rev-vdW-DF2//r²SCAN+rVV10 run on β-Si₃N₄(0001) with respective NH₂ and NH surface densities of 6.0 and 6.0 nm⁻², reaction N-H* + Pt(MeCp)Me3 → N-Pt(MeCp)Me2* + CH4 (first ligand exchange), cell area 1.50 nm² (remark: not checked against measurements) finished: adsorption energy before reaction (negative if bound) = -0.56 eV, reaction energy (from the separated reactants to the separated products) = 0.30 eV, reaction energy (from the separated reactants to the separated products, at the best site found) = 0.06 eV, reaction energy (from the separated reactants to the adsorbed products, before desorption) = 0.24 eV, desorption energy of the gaseous product = 0.06 eV
RPBE//r²SCAN+rVV10 run on β-ZrF4(-111), ligand transfer F* + Hhfac → hfac* + HF, which hands hfac to a top Zr atom (originally bonded to 6 F), 1.80 nm² cell (remark: not checked against measurements) finished: adsorption energy before reaction (negative if bound) = 0.30 eV, reaction energy (from the separated reactants to the separated products) = 0.65 eV, reaction energy (from the separated reactants to the adsorbed products, before desorption) = 1.11 eV, desorption energy of the gaseous product = -0.46 eV
rev-vdW-DF2//r²SCAN+rVV10 run on bare GaN (112̄0) surface, reaction Zn(C2H5)2(g) → ZnC2H5* + C2H5* (dissociative adsorption; ZnC2H5 goes to the N atom and C2H5 to the Ga atom) at two bonded surface atoms (bare Ga and bare N), cell area 1.14 nm² (remark: not checked against measurements) finished: adsorption energy before reaction (negative if bound) = -1.11 eV, reaction energy (from the separated reactants to the product) = -1.89 eV
rev-vdW-DF2//r²SCAN+rVV10 run on α-cristobalite SiO₂(101), θ(F) = 4.9 nm⁻², ligand transfer F* + HBr → Br* + HF, which hands Br to a top Si atom (originally bonded to 3 O and 1 F), 1.63 nm² supercell (remark: not checked against measurements) finished: adsorption energy before reaction (negative if bound) = -0.18 eV, reaction energy (from the separated reactants to the separated products) = 0.55 eV, reaction energy (from the separated reactants to the adsorbed products, before desorption) = 0.40 eV, desorption energy of the gaseous product = 0.14 eV